Calculated properties

1. cubic carbon (Fd-3m, no. 227), [111] compression with full transverse and shear relaxation: r2SCAN shortest C–C bond length at peak stress among bonds present in the unstrained crystal 1.29 Å, d_max(C–C) at peak stress over the neighbour pairs of the undeformed lattice 1.56 Å
2. a-SiO2 with CH3 bonded to surface Si at 4.1 groups/nm², Br atom (bonded to Hf; one of 4 alike) of intact adsorbed HfBr4, adsorbate coverage of 0.69 per nm²: r2SCAN+rVV10 (remark: one small patch, and a learned potential made the glass) interatomic distance between bonded Br and Hf atoms 2.55 Å, height above the topmost non-hydrogen atom of the adsorbate-free surface 0.1 Å
3. low-density amorphous InGaZnO4 (5.24 g/cm³), In atom (bonded to 5 O; 3.85 Å from the defect) at an O vacancy holding one H (charge +1; as H on metal; the missing O was bonded to 1 Ga and 2 Zn; nearest metals Ga at 1.6 Å, Zn at 2.0 Å, Zn at 2.1 Å, Zn at 3.4 Å and Ga at 3.6 Å): LAK on r2SCAN geometries (remark: such values missed their lab check, which had only other elements; a learned potential made the glass) ¹¹⁵In nuclear quadrupole coupling constant (C_Q) 197 MHz
4. sapphire (aluminum oxide), H at an interstitial site, +1 charge state, 1 × 10²⁰ defects per cm³, excluding phonon scattering by free carriers: PBEsol (partly with r2SCAN force constants) + T-matrix and Boltzmann transport (remark: the same calculation in r2SCAN missed its lab check on dopants that give free carriers; the defect's scattering is probably a little low) 300 K lattice thermal conductivity k⊥c 33.5 W/m·K, phonon thermal conductivity parallel to the c-axis at room temperature 34.0 W/m·K
5. SiH3* on Si-terminated CoSi2(111) precovered by CH2CHCH2* at 6.3 nm⁻², surface cell area 1.12 nm²: RPBE//rev-vdW-DF2 (remark: the same calculation in rev-vdW-DF2 missed its lab check on clean surfaces; the surface itself rearranges; the layer rearranges into a higher form than its reference, and a lower one may exist; the search may have missed a lower arrangement of the layer) formation energy referenced to gas-phase SiH4 and H2 0.93 eV, ΔΔE_ads vs. clean surface (positive = weaker binding) 1.39 eV
6. an isolated pair of neutral P and Kr atoms, lowest electronic state found, relative to the separate atoms: scalar-relativistic LDA (remark: not checked against measurements) interaction potential at an internuclear distance of 3 Å 0.031 eV, interaction potential at an internuclear distance of 3.25 Å -0.041 eV, interaction potential at an internuclear distance of 3.5 Å -0.057 eV
7. reaction 3 MoCl4(g) + SiCl4(g) + 8 H2(g) → Mo3Si(s) + 16 HCl(g): ωB97M(2) with measured sublimation enthalpies and rev-vdW-DF2's formation energy of the solid (remark: the same calculation in ωB97M-V missed its lab check) ΔHr at 298 K 0.63 eV
8. Cl-terminated (-111) surface of monoclinic HfO2 with 9.2 Cl atoms per nm², reaction Hf* + 4 Cl* + CH3OH(g) → Hf vacancy + HfCl3(OCH3)(g) + HCl(g) at a top Hf atom (originally bonded to 4 O and 3 Cl), 1.31 nm² surface cell: rev-vdW-DF2//r2SCAN+rVV10 (remark: r2SCAN+rVV10 missed its lab check on which materials etch; includes the strain of a crowded layer; may include a rearrangement of the surface) overall reaction energy, normalized per atom removed 0.80 eV
9. 4H-SiC (P63mc), O on C's site next to interstitial H, 4H polytype, charge 0, spin 1/2, on the quasi-cubic site of C, about C1 symmetry, nucleus: O with 2 Si at 1.64 to 1.65 Å, part of the defect, 2.61 Å from the atom with the most spin: r2SCAN on HSE06 geometries (remark: this charge is never the stable one) oxygen-17 quadrupole coupling constant (QCC) -5.76 MHz, atomic spin population (Voronoi partitioning) 0.059 electrons
10. ZrO2 with the monoclinic P21/c structure, Ca acceptors on 3.12% of the cation sublattice, O-site vacancies (1.56%) providing charge compensation, in-plane lattice fixed to the polar phase's (001) plane at -3% biaxial strain, most stable orientation of this phase, one Zr31CaO63 special quasirandom structure: r2SCAN+rVV10 (remark: not checked against measurements) energy above the polar Pca2_1 film -17.6 meV per formula unit
11. aqueous half-reaction [RuO2F3(H2O)]⁻ + 2 H⁺ + 2 e⁻ ⇌ [RuF3(OH)2(H2O)]⁻: r2SCAN-D4/SMD//B3LYP-D4 with no outer waters (remark: the same calculation in ωB97M-V/SMD missed its lab check; the method's mean absolute error on like measurements is 0.26 V) standard half-cell reduction potential versus SHE 0.83 V
12. OH-terminated m-ZrO2(-111) (4.5 bridging OH nm⁻²), reacted SiH2Cl2 (split into SiH2 (on O) and 2 × Cl (on Zr)), adsorbate coverage of 0.75 per nm²: r2SCAN on r2SCAN+rVV10 geometries (remark: other products may be lower) adsorption-induced vacuum level shift ΔE_vac (relative to the surface without adsorbate) 0.64 eV
13. zinc-blende GeSi (F-43m), Fe on Si's site: DD-RSH-CAM (remark: a further charge may be stable; this method missed its lab check) highest stable charge q 0.00 e
14. near-interface Si vacancy at SiO2 on Si(001) (model 3), d = 0.6 Å into Si from interface 2, site coordinated by 2 O and 2 Si atoms: HSE06 (remark: one site in one model; a metastable level; includes a wider rearrangement of the stack; not converged with the cell's size; this method missed its lab check) defect level (-1/-2) above EV of silicon 1.05 eV, trap depth below the Si conduction band, -1/-2 transition 0.07 eV, trap energy ET − EV for the -1/-2 transition, with respect to the a-SiO2 valence band 5.20 eV, E_CBM(a-SiO2) − ε(-1/-2) 2.27 eV
15. sigma-3 [1-10] tilt boundary joining the (33-2) plane of one bcc Mo grain to the (-1 -1 14) plane of the other: LAK + Landauer transport (remark: the same calculation in r2SCAN missed its lab check) area-specific resistance 0.897 fΩ m², average reflection probability R for electrons incident from the (33-2) grain 50.6 %, average reflection probability R for electrons incident from the (-1 -1 14) grain 52.1 %, Landauer conductance per unit area 0.5723 ×10¹⁵ S/m²
16. gas-phase dissociation GeMe3(OAc) → GeMe2(OAc) + CH3: PBE0-D3(BJ)//ωB97X-D3(BJ) (remark: not checked against measurements) D_0 3.39 eV
17. gas-phase reaction e + GeFBr → GeBr + F⁺ + 2e: B2GP-PLYP-D3(BJ)//ωB97X-D3(BJ) (remark: not checked against measurements) thermodynamic threshold energy at 0 K 22.72 eV
18. polar orthorhombic (Pca2_1) HfO2, Y on 6.25% of cation sites, Ti on 3.12% of cation sites, compensating O vacancies on 1.56% of O sites, unstressed, one Hf29Y2TiO63 special quasi-random structure, single-domain, long axis labelled 1, positive 3 along the polarization relative to the fluorite parent phase: LDA (remark: not checked against measurements) stress-form piezoelectric constant (e33) -1.25 C m⁻², stress-form piezoelectric constant (e31) -1.04 C m⁻², stress-form piezoelectric constant (e32) -1.20 C m⁻², stress-form piezoelectric constant (e15) -0.07 C m⁻², stress-form piezoelectric constant (e24) 0.75 C m⁻²
19. layered hexagonal GaN doped with 16.7 cat% Gd, held flat, pinned to the wurtzite polymorph's (0001) surface mesh, biaxial in-plane strain of 0%, cation disorder from a single Ga40Gd8N48 SQS: PBEsol (remark: not checked against measurements) cell parameter a 3.293 Å, unit-cell parameter c 5.195 Å
20. Pb single atom on defective free-standing 1H-WS2 monolayer with a four-atom vacancy (1 W + 3 neighbouring S) cut from the upper side, at the highest point of the minimum-energy path through the sheet: r2SCAN+rVV10 out-of-plane position relative to the sheet centre plane -0.83 Å, Bader charge on the Pb atom 0.57 e, Hirshfeld spin moment of Pb 0.00 μ_B, total magnetic moment 0 μ_B, closest Pb–S distance 2.52 Å, closest Pb–W distance 2.80 Å
21. a-In–Ga–Zn–O with cation ratio In:Ga:Zn = 2:2:1, In atom (with a share of the trapped electrons; neighbours O at 2.12, 2.16, 2.23, 2.29 and 2.41 Å; nearest metal In at 2.87 Å; 3.69 Å from the defect) at interstitial H (charge -1; as a hydroxyl; nearest metals Ga at 2.6 Å, In at 2.6 Å, Ga at 2.6 Å, In at 2.7 Å and Ga at 3.1 Å): HSE06 ΔSCF on r2SCAN geometries (remark: not checked against measurements; a learned potential made the glass; it may ionize in a larger cell; metals trap two of the electrons, and in HSE06 such forms are almost never as stable as charge +1; without the cell's charged background, about 0.2 eV higher per unit of positive charge) ΔBE(In 3d) relative to the In mean in the defect-free film -0.13 eV
22. clean Al(110) surface after uptake of 2.2 N atoms/nm², reaction NH3(g) → N(surface) + 3/2 H2(g), 0.90 nm² surface cell: RPBE//r2SCAN+rVV10 (remark: r2SCAN+rVV10 missed its lab check; a rebuilt layer, which a real surface needn't reach) mean energy change of the reaction on going from zero to this coverage -0.02 eV
23. the reaction Si3H8* → SiH3SiH2* + SiH3* on Si-terminated NiSi2(111): harmonic transition-state theory on optB88-vdW//rev-vdW-DF2 (remark: the same calculation in rev-vdW-DF2 missed its lab check on barriers) log10(k1/s⁻¹), forward step, T = 200 °C 2.4, log10(k1/s⁻¹), forward step, T = 300 °C 4.1, log10(k1/s⁻¹), forward step, T = 400 °C 5.3, log10 of the reverse reaction rate per site in s⁻¹ at unit coverages and 300 °C -4.5, log10 of the reactive sticking coefficient at 300 °C -7.2
24. gaseous AlBr3(py)⁻, doublet, anion of: tribromo(pyridine)aluminium: ωB97X-D3(BJ) central atom–ligand distance d(Al–Br) 2.309 Å, interatomic distance d(Al-N) 1.853 Å, narrowest Br–Al–Br angle 108 °, largest Br–Al–Br bond angle 110 °, angle between the Al–Br and Al–N bonds 109 °
25. the reaction Al(MeCp)I2* → Al(MeCp)I* + I* on Al/Sc-terminated Al3Sc(111): harmonic transition-state theory on rev-vdW-DF2 (remark: this method missed its lab check on barriers) log10(k1/s⁻¹), forward step, T = 200 °C 11.5, log10(k1/s⁻¹), forward step, T = 300 °C 11.6, log10(k1/s⁻¹), forward step, T = 400 °C 11.7, log10 of the reactive sticking coefficient at 300 °C 0.0
26. Mg-Si co-doped wurtzite GaN with 8.33% Mg and 8.33% Si on the cation sites, (0001) film, -2% epitaxial strain, one Ga40Mg4Si4N48 SQS supercell: r2SCAN+rVV10 average Born dynamical charge of Ga transverse to the c axis 2.60 e, mean Z*33 of Ga (3 ∥ c) 2.76 e, average Born dynamical charge of Mg transverse to the c axis 1.84 e, mean Z*33 of Mg (3 ∥ c) 1.96 e, average Born dynamical charge of Si transverse to the c axis 3.17 e, mean Z*33 of Si (3 ∥ c) 3.21 e
27. gaseous OsCp2⁺, doublet, cation of: bis(cyclopentadienyl)osmium: ωB97X-D3(BJ) minimum Os–C distance between central atom and ligand 2.181 Å, largest Os–C separation between centre and ligand 2.275 Å, angle subtended at Os by the centres of the cyclopentadienyl rings 180 °
28. the reaction Ru(EtCp)(dmpd)* + O* → Ru(EtCp)* + CH3C(CH2)CHC(CH2)(CH3)O* on Ru(10-15), dmpd: 2,4-dimethylpentadienyl: harmonic transition-state theory on optB88-vdW//rev-vdW-DF2 (remark: the same calculation in rev-vdW-DF2 missed its lab check on barriers; the saddle is only one stage's, and another may be higher; a lower path, on which other bonds change too, may exist; the barrier may be far too high, as the path may not begin at the reactant's lowest pose; DFT didn't follow the whole path) 200 °C forward rate constant per site at unit coverages, log10(k/s⁻¹) -24.3, 300 °C forward rate constant per site at unit coverages, log10(k/s⁻¹) -17.9, 400 °C forward rate constant per site at unit coverages, log10(k/s⁻¹) -13.4, log10 of the reverse reaction rate per site in s⁻¹ at unit coverages and 300 °C -20.9
29. wurtzite AlN with Zn on 8.33% of the cation sites and Si on 8.33% of the cation sites, (0001) film at 0% biaxial strain, one quasi-random Al40Zn4Si4N48 cell, uniform polarization reversal through the layered hexagonal structure: r2SCAN (remark: the same calculation in r2SCAN+rVV10 missed its lab check; real films switch at far lower fields) forward intrinsic coercive field (maximum-slope estimate from the switching path) 39.1 MV/cm, intrinsic coercive field from the maximum slope of the switching path, backward 39.9 MV/cm
30. Ge_W in W(110) (site depth 4.4 Å): r2SCAN+rVV10 on rescaled rev-vdW-DF2 geometries (remark: the same calculation in rev-vdW-DF2 missed its lab check on pure metals) substitution energy E_sub (Ge on the W site, elemental solid reference states) 1.17 eV
31. isolated neutral B–Hf diatomic system, energetically lowest electronic state obtained: scalar-relativistic r2SCAN highest occupied one-electron energy level at an internuclear separation of 0.15 Å -5.37 eV, highest occupied one-electron energy level at an internuclear separation of 0.2 Å -5.12 eV, highest occupied one-electron energy level at an internuclear separation of 0.25 Å -4.73 eV, highest occupied one-electron energy level at an internuclear separation of 0.3 Å -5.51 eV, highest occupied one-electron energy level at an internuclear separation of 0.35 Å -5.58 eV, highest occupied one-electron energy level at an internuclear separation of 0.4 Å -4.79 eV
32. organosilicate glass (SiCOH) with CH3/Si = 1 (Si22C22O33H66 model), reaction Si-CH3 + HCl → Si-Cl + CH4 of one molecule with one Si-CH3 bond, 1.85 Å bond selected for a low-energy activated complex, first shell of 2 O and 2 C for the attacked Si, 3 H and 1 Si for the leaving C, Si–C–neighbor angles 111°, 111°, 113°: r2SCAN+rVV10 (remark: the glass is a bond-switching model) ΔZPE of the pre-reaction complex (vs. free molecule + bare glass) 0.07 eV, ΔE_ZPE at the TS (vs. free gas + empty glass) 0.07 eV, ZPE correction to the reaction energy (relative to the free gas and the empty glass, by-product removed to the gas phase) 0.08 eV